First-principles data

| Formula | Symmetry | Theory | Result |
|---|---|---|---|
| Zr$_{3}$AuZn$_{2}$ | P4/mmm | DFT-r2SCAN | reflectance (450 nm) 47 %; reflectance (550 nm) 55 %; reflectance (633 nm) 59 %; reflectance (650 nm) 59 % |
| Pd$_{2}$Pt$_{3}$Zn$_{4}$ | P$\bar{3}$m1 | DFT-r2SCAN | states at the Fermi level per eV per atom of its element (Pd 4d) 0.18; states at the Fermi level per eV per atom of its element (Pt 5d) 0.22; states at the Fermi level per eV per atom of its element (Zn 3d) 0.008 |